Calculated properties

Calculations on HfRhIr2 in #123 with r2SCAN yield a reflectance (450 nm) of 45 %, a reflectance (550 nm) of 53 %, a reflectance (633 nm) of 57 % and a reflectance (650 nm) of 58 %.
Calculations on Nb6MnAl2 in #189 with r2SCAN yield a reflectance (450 nm) of 57 %, a reflectance (550 nm) of 56 %, a reflectance (633 nm) of 56 % and a reflectance (650 nm) of 57 %.
Calculations on Ba2Zn6In in #164 with r2SCAN yield a reflectance (450 nm) of 65 %, a reflectance (550 nm) of 63 %, a reflectance (633 nm) of 69 % and a reflectance (650 nm) of 69 %.
Calculations on Mg2IrSi2 in #127 with r2SCAN yield a reflectance (450 nm) of 44 %, a reflectance (550 nm) of 42 %, a reflectance (633 nm) of 41 % and a reflectance (650 nm) of 41 %.
With r2SCAN, we obtain for Nb3Rh4Zn in #51 a reflectance (450 nm) of 57 %, a reflectance (550 nm) of 60 %, a reflectance (633 nm) of 61 % and a reflectance (650 nm) of 61 %.
With r2SCAN, we obtain for HfCoPtZn in F-43m a reflectance (450 nm) of 45 %, a reflectance (550 nm) of 48 %, a reflectance (633 nm) of 49 % and a reflectance (650 nm) of 50 %.
With r2SCAN, we obtain for ZrPd8 in #139 a reflectance (450 nm) of 53 %, a reflectance (550 nm) of 56 %, a reflectance (633 nm) of 56 % and a reflectance (650 nm) of 55 %.
With r2SCAN, we obtain for shandite-type Rh3Pb2Se2 a reflectance (450 nm) of 47 %, a reflectance (550 nm) of 44 %, a reflectance (633 nm) of 46 % and a reflectance (650 nm) of 46 %.
With r2SCAN, we obtain for ordered Mg0.5Zn1.5Cu in #63 a reflectance (450 nm) of 75 %, a reflectance (550 nm) of 80 %, a reflectance (633 nm) of 78 % and a reflectance (650 nm) of 78 %.
With r2SCAN, we obtain for TaNb2Zn in #123 a reflectance (450 nm) of 56 %, a reflectance (550 nm) of 59 %, a reflectance (633 nm) of 59 % and a reflectance (650 nm) of 60 %.
With r2SCAN, we obtain for BaPt2SnSb in #129 a reflectance (450 nm) of 35 %, a reflectance (550 nm) of 55 %, a reflectance (633 nm) of 58 % and a reflectance (650 nm) of 59 %.
Calculations on NiPdPtCu in #99 with r2SCAN yield a reflectance (450 nm) of 60 %, a reflectance (550 nm) of 65 %, a reflectance (633 nm) of 69 % and a reflectance (650 nm) of 70 %.
With r2SCAN, we obtain for Ta5W3 in Cmmm a reflectance (450 nm) of 48 %, a reflectance (550 nm) of 46 %, a reflectance (633 nm) of 50 % and a reflectance (650 nm) of 52 %.
Calculations on Au2AgIn in #119 with r2SCAN yield a reflectance (450 nm) of 75 %, a reflectance (550 nm) of 77 %, a reflectance (633 nm) of 79 % and a reflectance (650 nm) of 79 %.
With r2SCAN, we obtain for Sr2Ag4In5 in #71 a reflectance (450 nm) of 67 %, a reflectance (550 nm) of 70 %, a reflectance (633 nm) of 69 % and a reflectance (650 nm) of 70 %.
Calculations on Nb10Ga3Sn3 in #42 with r2SCAN yield a reflectance (450 nm) of 51 %, a reflectance (550 nm) of 53 %, a reflectance (633 nm) of 54 % and a reflectance (650 nm) of 54 %.
Calculations on ScCu2Zn9 in #191 with r2SCAN yield a reflectance (450 nm) of 64 %, a reflectance (550 nm) of 67 %, a reflectance (633 nm) of 68 % and a reflectance (650 nm) of 68 %.
With r2SCAN, we obtain for ZnGaAl2 in #123 a reflectance (450 nm) of 90 %, a reflectance (550 nm) of 90 %, a reflectance (633 nm) of 89 % and a reflectance (650 nm) of 88 %.
With r2SCAN, we obtain for Zr3SnO in Cmcm a reflectance (450 nm) of 47 %, a reflectance (550 nm) of 51 %, a reflectance (633 nm) of 51 % and a reflectance (650 nm) of 51 %.
With r2SCAN, we obtain for YSi (yttrium monosilicide) in #63 a reflectance (450 nm) of 44 %, a reflectance (550 nm) of 43 %, a reflectance (633 nm) of 42 % and a reflectance (650 nm) of 42 %.
With r2SCAN, we obtain for YCuGa in Pnma a reflectance (450 nm) of 40 %, a reflectance (550 nm) of 48 %, a reflectance (633 nm) of 56 % and a reflectance (650 nm) of 58 %.
With r2SCAN, we obtain for La2Pd4AuP3 in P-4m2 a reflectance (450 nm) of 44 %, a reflectance (550 nm) of 42 %, a reflectance (633 nm) of 42 % and a reflectance (650 nm) of 43 %.
Calculations on Ba2AgGa4Sn3 in P-4m2 with r2SCAN yield a reflectance (450 nm) of 57 %, a reflectance (550 nm) of 55 %, a reflectance (633 nm) of 54 % and a reflectance (650 nm) of 55 %.
With r2SCAN, we obtain for LaHfSn3 in #194 a reflectance (450 nm) of 51 %, a reflectance (550 nm) of 57 %, a reflectance (633 nm) of 57 % and a reflectance (650 nm) of 56 %.
With r2SCAN, we obtain for ScIn2Ga in #123 a reflectance (450 nm) of 63 %, a reflectance (550 nm) of 70 %, a reflectance (633 nm) of 72 % and a reflectance (650 nm) of 71 %.
With r2SCAN, we obtain for VWRu2 in #123 a reflectance (450 nm) of 62 %, a reflectance (550 nm) of 63 %, a reflectance (633 nm) of 62 % and a reflectance (650 nm) of 63 %.
Calculations on La2Ni4Ga3Sn in P-4m2 with r2SCAN yield a reflectance (450 nm) of 46 %, a reflectance (550 nm) of 54 %, a reflectance (633 nm) of 58 % and a reflectance (650 nm) of 60 %.
Calculations on CrNiAs in #189 with r2SCAN yield a reflectance (450 nm) of 42 %, a reflectance (550 nm) of 47 %, a reflectance (633 nm) of 49 % and a reflectance (650 nm) of 49 %.
Calculations on Pt9Ga2Sn in #123 with r2SCAN yield a reflectance (450 nm) of 63 %, a reflectance (550 nm) of 64 %, a reflectance (633 nm) of 65 % and a reflectance (650 nm) of 65 %.
With r2SCAN, we obtain for La2AgIn8 in #123 a reflectance (450 nm) of 65 %, a reflectance (550 nm) of 73 %, a reflectance (633 nm) of 73 % and a reflectance (650 nm) of 73 %.
With r2SCAN, we obtain for Mg3Pd12Sn in #123 a reflectance (450 nm) of 62 %, a reflectance (550 nm) of 59 %, a reflectance (633 nm) of 60 % and a reflectance (650 nm) of 60 %.
With r2SCAN, we obtain for La2PdPtGe4 in #38 a reflectance (450 nm) of 45 %, a reflectance (550 nm) of 48 %, a reflectance (633 nm) of 50 % and a reflectance (650 nm) of 50 %.